{"formula": "In2AlPSb2", "sg": "P3m1", "case": "neutral In-on-Al antisite (next to 4 Sb), 48-atom cell, from the pure elements", "xc": "r2SCAN+D3(BJ)-ATM", "E_f [eV]": 0.1}
{"formula": "Ti5Zn2Ga5", "sg": "C2/m", "case": "neutral Zn vacancy, 36-atom cell, from the pure elements", "xc": "r2SCAN+SOC", "E_f [eV]": 1.3}
{"formula": "W3MoSe2Te6", "sg": "P3m1", "case": "neutral He interstitial, 36-atom cell, from the pure elements", "xc": "rev-vdW-DF2", "E_f [eV]": 0.8}
{"formula": "triclinic ordered InP0.25As0.5Sb0.25", "sg": "P1, triclinic", "case": "neutral vacant In site (next to 2 As and 2 Sb), 32 atoms per supercell, pure elements as reference", "xc": "r2SCAN+SOC", "remark": "doubtful: it includes the strain energy of another functional's geometry", "E_f [eV]": 2.7}
{"formula": "monoclinic thorium zirconium titanium oxide ThZrTiO6", "sg": "Cm, monoclinic", "case": "neutral Ti antisite on the Th site, 36 atoms per supercell, pure elements as reference", "xc": "r2SCAN+D3(BJ)-ATM", "E_f [eV]": 4.2}
{"formula": "orthorhombic barium scandium tantalum oxide Ba2ScTaO6", "sg": "Amm2, orthorhombic", "case": "neutral native O interstitial, 30 atoms per supercell, pure elements as reference", "xc": "DFT (PBEsol)", "E_f [eV]": 0.7}
{"formula": "tetragonal calcium silver aluminum silicide CaAg4Al8Si", "sg": "P4mm, tetragonal", "case": "neutral Si antisite on the Ag site (site 4 of 4), 28 atoms per supercell, pure elements as reference", "xc": "SG4", "E_f [eV]": 0.1}
{"formula": "Sc5Pd4Zn", "sg": "P4/mmm", "case": "neutral Pd vacancy (site 2 of 2), 40-atom cell, from the pure elements", "xc": "DFT (PBEsol)", "E_f [eV]": 2.4}
{"formula": "orthorhombic indium gallium aluminum antimonide In2Ga2Al3Sb7", "sg": "Imm2, orthorhombic", "case": "neutral Sb antisite on the In site, 28 atoms per supercell, pure elements as reference", "xc": "r2SCAN meta-GGA", "E_f [eV]": 1.8}
{"formula": "tetragonal Pd-Au-Zn compound Pd4AuZn5", "sg": "P4/mmm, tetragonal", "case": "neutral vacant Zn site (site 2 of 3), 40 atoms per supercell, pure elements as reference", "xc": "MACE-MPA-0 (machine-learned potential)", "E_f [eV]": 1.0}
{"formula": "monoclinic KC2N2I", "sg": "C2/m, monoclinic", "case": "neutral vacant K site, 24 atoms per supercell, pure elements as reference", "xc": "DFT-LDA", "remark": "doubtful: it includes the strain energy of another functional's geometry", "E_f [eV]": 5.3}
{"formula": "monoclinic ordered Ge0.875Si0.125", "sg": "P21/m, monoclinic", "case": "neutral Si antisite on the Ge site (site 5 of 7), 64-atom simulation cell, Ge-rich chemical potentials", "xc": "DFT (PBEsol)", "E_f [eV]": -0.1}
{"formula": "orthorhombic rubidium thallium iodide RbTl3I4", "sg": "Cmmm, orthorhombic", "case": "neutral vacant Rb site, 32 atoms per supercell, pure elements as reference", "xc": "DFT (PBEsol)", "E_f [eV]": 3.5}
{"formula": "SnGe2SiO8", "sg": "P2/m", "case": "neutral Ge vacancy, 48-atom cell, from the pure elements", "xc": "optB88-vdW", "remark": "doubtful: it includes the strain energy of another functional's geometry", "E_f [eV]": 11.4}
{"formula": "Hf4GaAlN2", "sg": "P-6m2", "case": "neutral Ga-on-Al antisite, 32-atom cell, from the pure elements", "xc": "r2SCAN-L", "remark": "doubtful: it includes the strain energy of another functional's geometry", "E_f [eV]": -0.1}
{"formula": "hexagonal zirconium manganese aluminum silicide Zr3MnAl3Si2", "sg": "P-62m, hexagonal", "case": "neutral vacant Zr site, 27 atoms per supercell, pure elements as reference", "xc": "DFT-LDA", "remark": "doubtful: it includes the strain energy of another functional's geometry", "E_f [eV]": 3.7}